With r2SCAN meta-GGA, we obtain for CaIrMg2 (space group Pnma) a N_3d(EF) of Ca in states/(eV·Ca atom) of 0.35 and a N_5d(EF) of Ir in states/(eV·Ir atom) of 0.35.